Computed values

[r2SCAN+rVV10] bare W(110), reaction HfCl4 → HfCl3* + Cl* at a full inhibitor layer of butylphosphonic acid (bound by BuPO3H2 → PC4H10O3* + ½ H2; 5.4 per nm²), less one molecule per cell,, 1.48 nm² cell (remark: the inhibitors move aside, over an unknown barrier; the reference layer relaxed to a lower form): Bader charge of the reacting Hf atom at the transition state = 2.12 e, Bader charge of the reacting Cl atom at the transition state = -0.62 e
[ωB97X-D3(BJ)] gaseous CrF3⁻, quintet, anion of: chromium trifluoride: shortest Cr-F distance (center to ligand) = 1.871 Å, longest Cr-F distance (center to ligand) = 1.905 Å, smallest F-Cr-F angle = 110 degrees, largest F-Cr-F angle = 140 degrees
[r2SCAN meta-GGA] Hf₀.₅Zr₀.₅O₂:Al (12.5 cat%) in the monoclinic P21/c phase with compensating V_O on 3.12% of sites, zero pressure, one Hf₁₄Zr₁₄Al₄O₆₂ SQS (remark: not checked against measurements): shortest edge of the pseudocubic cell = 5.070 Å, middle edge of the pseudocubic cell = 5.173 Å, longest edge of the pseudocubic cell = 5.261 Å
[HSE06 on r2SCAN geometries] amorphous indium gallium oxide with an atomic In:Ga ratio of 2:1, In atom (bonded to 5 O; 3.39 Å from the defect) at an O vacancy (charge 0; the missing O was bonded to 2 In and 1 Ga; nearest metals In at 1.7 Å, In at 1.7 Å, Ga at 2.6 Å, Ga at 3.1 Å and Ga at 3.3 Å) (remark: such values missed their lab check, which had only other elements; a learned potential made the glass; it may ionize in a larger cell): quadrupole coupling C_Q of ¹¹⁵In = 316 MHz
[r2SCAN meta-GGA] amorphous InGaZnO₄, O atom (bonded to 1 In and 2 Ga; 3.13 Å from the defect) at an O vacancy (charge +2; the missing O was bonded to 2 Ga and 1 Zn; nearest metals Ga at 1.6 Å, Zn at 1.9 Å, Zn at 2.5 Å, Ga at 2.8 Å and Zn at 3.1 Å) (remark: such values missed their lab check; a learned potential made the glass; includes a lasting rearrangement of the glass): quadrupole coupling C_Q of ¹⁷O = 5.42 MHz, field-gradient asymmetry η = 0.49
[HSE06 ΔSCF on r2SCAN+rVV10 geometries] HfO₂(-111) (monoclinic, fluorinated, F coverage 18.3 nm⁻²), surface F atom (bonded to Hf; 0.5 Å below the adsorbate-free surface's top heavy atom; one of 2 alike) beside intact adsorbed pyridine, at a coverage of 0.76/nm² (remark: its lab check passed, but had no case like this; the surface is metastable, as it has a lower form; a bond of the surface opens): core-level F 1s binding energy (from the vacuum level of the adsorbate-free surface, calibrated to one measured line) = 691.14 eV
[HSE06 ΔSCF] Si3N4 on Si(001), Si atom (bonded to 1 H at 1.50 Å and 3 Si at 2.36 to 2.40 Å; bonded to the added H; 2.4 Å into the Si from the interface) at a Si vacancy with added 2 H (charge +1; spin moment 1 μB; 3.8 Å into the Si from the interface) in a stack (remark: atoms' shifts narrowly missed their lab check; one small model of the interface; the mean of any spin-split line; the frozen core made Si's shifts 12% too large in test molecules): core-level Si 2p binding-energy shift (relative to the mean line inside the Si without the defect) = 0.32 eV
[HSE06 hybrid DFT] 4H-carborundum, cobalt replacing silicon, 4H polytype, charge -1, spin 2, on the hexagonal site of Si, about Cs symmetry, nucleus: C with 3 Si at 1.84 to 1.86 Å and 1 Co at 1.98 Å, 1.98 Å from the atom with the most spin, mean of 3 alike (remark: the ground state is unsure): principal ¹³C hyperfine value (smallest in size) = 4.44 MHz, principal ¹³C hyperfine value (middle in size) = 4.93 MHz, principal ¹³C hyperfine value (largest in size) = 16.9 MHz, core-polarization part of the isotropic ¹³C hyperfine coupling = -4.57 MHz
[ωB97X-D3(BJ)] pre-reactive complex in the gas-phase reaction of Al(CH₃)₃ with HOSiH₂OSiH₂OH to give Al(OSiH₂OSiH₂OH)(CH₃)₂ and CH₄, singlet; path: proton relay through the neighboring OH; second reactant: a molecular model of a pair of neighbouring silanols; surface modeled: silica: Al-C distance (bond that the reaction breaks) = 1.99 Å, Al-C Mayer bond order (bond that the reaction breaks) = 0.99, H-O distance (bond that the reaction breaks) = 0.97 Å, Al-O distance (bond that the reaction forms) = 2.02 Å, Al-O Mayer bond order (bond that the reaction forms) = 0.42, H-C distance (bond that the reaction forms) = 2.29 Å
[r2SCAN+rVV10] a-Si₃N₄ slab terminated by NH₂ (4.3 nm⁻²) and NH (4.3 nm⁻²), reaction RuCpEt(CO)2 → Ru(C5H5)Et(CO)* + CO (RuCpEt(CO)2 = dicarbonyl(cyclopentadienyl)(ethyl)ruthenium) at a full inhibitor layer of acetylacetone (enol) (bound by Hacac + NH2* → C5H7O2* + NH3; 3.4 per nm²), less one molecule per cell,, surface cell area 1.16 nm² (remark: not checked against measurements; its edge-sharing tetrahedra may be unusually reactive; one patch of a glass that a learned potential made; the slab has a lower form): reaction energy (from the separated reactants to the adsorbed products) = 2.17 eV, reaction energy (from the separated reactants to the separated products) = 2.24 eV
[optB88-vdW//r2SCAN+rVV10] bare TiN(100) slab, reaction C5H13O2Si* → C3H7* + C2H6O2Si* at a full inhibitor layer of trimethoxy(propyl)silane (bound by Si(nPr)(OMe)3 → SiC5H13O2* + CH3O*; 1.7 per nm²), surface cell area 1.78 nm² (remark: r2SCAN+rVV10 missed its lab check on layers' densities and losses; the products may lie far above their lowest places): reaction energy (to the adsorbed products) = 1.50 eV
[transition-state theory on optB88-vdW//r2SCAN+rVV10] dried amorphous SiO2, with strained, exposed Si and 1.4 free OH per nm², (cyclopentadienyl)tris(dimethylamido)hafnium adsorbed, 1.45 nm² cell, gas at 10 Pa (remark: not checked against measurements; one patch of a glass that a learned potential made; the adsorbed molecule has a nearly broken bond; the slab has a lower form): log10 of the equilibrium fractional coverage by the intact molecule, ignoring reactions (250 °C) = 0.0
[r2SCAN+rVV10] one Mg atom on free-standing graphene with a divacancy whose 4 rim atoms are replaced by N, where it lands (remark: this method missed its lab check): distance from the sheet's mid-plane = 0.05 Å
[scalar-relativistic r2SCAN] an isolated pair of neutral Si and Cd atoms, lowest electronic state found, relative to the separate atoms (remark: not checked against measurements): interaction energy (1.8 Å apart) = 2.980 eV, interaction energy (2 Å apart) = 0.523 eV, interaction energy (2.2 Å apart) = -0.544 eV, interaction energy (2.4 Å apart) = -0.910 eV
[r2SCAN meta-GGA] interstitial N in a stack of monoclinic HfO2(010) between TiN(001) electrodes with 3.7 more O per nm², 1.7 Å from the electrode's outer plane at interface 1, 9.4×10¹³ per cm² (remark: one site in one model; not checked against measurements): formation energy at the electrode's Fermi level (against N2 molecules) = 1.34 eV
[r2SCAN meta-GGA] polar orthorhombic (Pca21) Hf0.5Zr0.5O2 with Mg on 3.12% of the cation sites and compensating vacancies on 1.56% of the O sites, (001) film at 0% biaxial strain, one quasi-random Zr16Hf15MgO63 cell, uniform polarization reversal with oxygen crossing the cation planes, through Pbcm (remark: the same calculation in r2SCAN+rVV10 missed its lab check; real films switch at far lower fields): intrinsic coercive field from the path's steepest slope (forward) = 16.5 MV/cm, intrinsic coercive field from the path's steepest slope (backward) = 16.5 MV/cm
[harmonic transition-state theory on rev-vdW-DF2] the reaction CH3CH(CH3)NCHCO* → CH3CH(CH3)NCH* + CO* on Ni(111) (remark: this method missed its lab check on barriers): log10 of the forward rate constant in s⁻¹ (200 °C) = 9.9, log10 of the forward rate constant in s⁻¹ (300 °C) = 10.5, log10 of the forward rate constant in s⁻¹ (400 °C) = 11.0, log10 of the backward rate constant in s⁻¹ (300 °C, per site at unit coverages) = 1.1
[r2SCAN+rVV10] GeH₄ on Si₀.₅Ge₀.₅(100)-(2×1):H, one H on every dimer atom, molecularly adsorbed at 0.82 per nm² (remark: one random arrangement of the alloy): net Bader charge on the adsorbate = -0.01 e, vacuum level shift on adsorption = -0.02 eV
[RPBE//rev-vdW-DF2] BH(a) → B(a) + H(a) dissociation step on the Co(0001) facet: activation barrier from the adsorbed reactant = 0.84 eV
[ωB97X-D3(BJ)] gaseous Rh(CO)(PH3)⁺, singlet, cation of: carbonyl(phosphine)rhodium (remark: a ground state's spin is unsure): Rh-C distance = 1.816 Å, Rh-P distance = 2.197 Å, C-Rh-P angle = 86 degrees
[rev-vdW-DF2 on r2SCAN+rVV10 geometries] a-Ta₂O₅, reaction Ta-O + H2O → Ta-OH + H-O of one molecule with one Ta-O bond, attack on Ta bonded to 6 O, cleaving one typical 2.07 Å bond to O that links 3 Ta, at 106° and 106° to that bond (remark: barely checked against measurements; a learned potential made the glass; other bonds change too; probably about 0.2 eV too low, to judge by coupled cluster on molecules; the search is unsure in glasses with a metal; the attacked bond doesn't fully break): transition-state energy (relative to the free gas and the empty glass) = 1.19 eV, activation barrier (from the molecule's lowest state beside the bond) = 0.92 eV
[RPBE on rescaled r2SCAN geometries] tantalum mononitride (No. 187), free-standing [2-1-10] nanowire (d = 0.61 nm), 8 atoms/cell, cell formula Ta₄N₄ (remark: not checked against measurements): excess energy over the bulk crystal (0 K) = 1.180 eV/atom, excess energy per nominal surface area (0 K) = 2.64 J/m²
[B3LYP-D4/C-PCM] third transition state in the aqueous cleavage of the Si-Si bond of Si(GeH3)2(OH)-SiH3 (a cluster model of SiGe) by F⁻, 3 further explicit waters, etchant at 1 mol/L, associative path; at this point: H transfer: Si-Si distance (bond to the leaving group) = 4.080 Å, magnitude of the imaginary frequency = 812 cm-1
[HSE06 hybrid DFT] cassiterite (stannic oxide), sulfur replacing oxygen (remark: an unsure finite-size correction; the host's gap may be too narrow): transition level above valence band (+6/+4) = 1.05 eV, transition level below conduction band (+6/+4) = 1.82 eV
[r2SCAN-D4/SMD//B3LYP-D4] cleavage of the Si-O bond in Si(SiH₃)₃-OH (Si cluster model) by aqueous H₃PO₄, 1 M etchant, +3 explicit H2O, direct reaction, no adduct formed (remark: this method missed its lab check; the change with temperature is unreliable): log10 of the Eyring rate per bond in s⁻¹ (80 °C, 1 mol/L of etchant) = 2.4, log10 of the Eyring rate per bond in s⁻¹ (160 °C, 1 mol/L of etchant) = 2.5
[rev-vdW-DF2] Ga_W defect in a free-standing 2H-WS₂ monolayer (remark: a lower bound, as the guest's own compounds aren't counted; not checked against measurements): formation energy when neutral (W-rich, with Ga from solid Ga) = 4.75 eV, formation energy when neutral (S-rich, with Ga from solid Ga) = 2.26 eV
[r2SCAN+rVV10] isolated slab with 3 metal-atom layers built from bulk P21/c Hf₀.₅Zr₀.₅O₂ in the (011) orientation, clean surfaces, Hf and Zr occupying alternate lattice planes (remark: not checked against measurements): mean bond length in cation layer 1 (counted from the face with the higher vacuum level) = 2.065 Å, mean bond length in cation layer 2 (counted from the face with the higher vacuum level) = 2.099 Å, mean bond length in cation layer 3 (counted from the face with the higher vacuum level) = 2.048 Å
[DFT-LDA] beryllium- and hafnium-codoped wurtzite AlN, with 16.7% and 16.7% of cation sites occupied, respectively, zero external stress, random alloy modelled by one Al₃₂Be₈Hf₈N₄₈ SQS, no domain walls (remark: not checked against measurements): piezoelectric constant e33 = 2.64 C/m², piezoelectric constant e31 = -0.64 C/m², piezoelectric constant e15 = -0.21 C/m², piezoelectric constant e31,f of a clamped film = -2.03 C/m²
[optB88-vdW//rev-vdW-DF2] reaction Al(C2H5)2(acac)* → Al(C2H5)(acac)* + C2H5* on Al/Ni-terminated NiAl(110), acac: acetylacetonate (remark: the same calculation in rev-vdW-DF2 missed its lab check): activation barrier from the adsorbed reactant = 0.90 eV, energy of the transition state relative to the gas-phase reactant = -0.23 eV
[DFT-LDA] ZrO₂:Ba (3.12 cat%) in the monoclinic P21/c phase with compensating V_O on 1.56% of sites, Zr₃₁BaO₆₃ SQS supercell, one configuration, matched to the polar phase's (111) plane at +2% biaxial strain, own lowest-energy orientation (remark: not checked against measurements): shortest edge of the pseudocubic cell = 4.934 Å, middle edge of the pseudocubic cell = 5.095 Å, longest edge of the pseudocubic cell = 5.307 Å
[LC-ωPBE-D3(BJ)/SMD//B3LYP-D4 with no outer waters] aqueous conversion of [Co(C2H4O7P2)(H2O)3]⁻ (octahedral, quintet, ligand bound by 1 alcohol O and 2 phosphoryl O, protonated at phosphoryl O) to [Co(C2H4O7P2)(H2O)2]⁻ (trigonal bipyramidal, quintet, ligand bound by 1 alcohol O and 2 phosphoryl O, protonated at phosphoryl O), balanced by liquid water; ligand, in any protonation state: 1-hydroxyethane-1,1-diphosphonate (remark: not checked against measurements; a ligand is largely a radical, so the oxidation state is only formal): standard Gibbs energy change at 25 °C = 10.1 kJ/mol
[ωB97M-V//ωB97X-D3(BJ)] gas-phase dissociation SiH2(OiPr) → SiH(OiPr) + H (remark: not checked against measurements): bond dissociation energy at 0 K = 2.16 eV